First-principles data

crystal  space group  case  method  remark  result
TaWMo2Se8  P3m1  -1% biaxial strain in the (0001) plane  PBE+D3(BJ)  -  near-Fermi-level density of states (DOS, window half-width ≈ 0.4 eV) 0.210 states/eV per atom; E_strained − E_unstrained 2.977 meV per atom; average in-plane normal stress (+ tensile, − compressive) -2.282 GPa
hexagonal Th5Sn3  P63/mcm  -  PBEsol  doubtful  near-Fermi-level density of states (DOS, window half-width ≈ 0.4 eV) 0.927 states/eV per atom
orthorhombic Ta2NbWO8  Imm2  (001) in-plane biaxial strain of -1.6%  r²SCAN  -  near-Fermi-level density of states (DOS, window half-width ≈ 0.4 eV) 0.304 states/eV per atom
AlB2As3  R32  -  PBEsol  -  near-Fermi-level density of states (DOS, window half-width ≈ 0.4 eV) 0.326 states/eV per atom
tetragonal Ta3Nb4N7  I4/mmm  (001) in-plane biaxial strain of -1%  PBE  -  near-Fermi-level density of states (DOS, window half-width ≈ 0.4 eV) 0.455 states/eV per atom; E_strained − E_unstrained 4.613 meV per atom; average in-plane normal stress (+ tensile, − compressive) -6.855 GPa
tetragonal Fe7Co4Ni3  P4/mmm  uniaxially strained by -2.25% along [001]  WC  -  near-Fermi-level density of states (DOS, window half-width ≈ 0.4 eV) 0.981 states/eV per atom; spin polarization ratio near the Fermi energy -67.40 %; maximum atom-resolved spin moment 2.725 μB
trigonal Ag6TeSe5  P3m1  uniaxially strained by +1.5% along [0001]  r²SCAN  -  near-Fermi-level density of states (DOS, window half-width ≈ 0.4 eV) 0.332 states/eV per atom
orthorhombic GeMoO5  Pmn21  uniaxially strained by +3% along [010]  LDA  -  near-Fermi-level density of states (DOS, window half-width ≈ 0.4 eV) 0.208 states/eV per atom
Li2Mn3GaO8  R-3m  at 16 GPa  PBEsol  -  near-Fermi-level density of states (DOS, window half-width ≈ 0.4 eV) 0.200 states/eV per atom; spin polarization ratio near the Fermi energy -99.72 %; maximum atom-resolved spin moment 2.463 μB
orthorhombic Mn2PtPd  Pmmm  -  PBEsol  doubtful: the run may have ended in a false, metastable or unconverged electronic or spin state  near-Fermi-level density of states (DOS, window half-width ≈ 0.4 eV) 0.572 states/eV per atom
trigonal ordered W0.375Mo0.625N  P-3m1  -  PBEsol  doubtful: the cells may differ in a second way, such as a distortion that only some of them made, so their differences needn't come from the stated change  near-Fermi-level density of states (DOS, window half-width ≈ 0.4 eV) 0.447 states/eV per atom
trigonal Si2CGe  P3m1  -  PBE+D3(BJ)  -  near-Fermi-level density of states (DOS, window half-width ≈ 0.4 eV) 0.191 states/eV per atom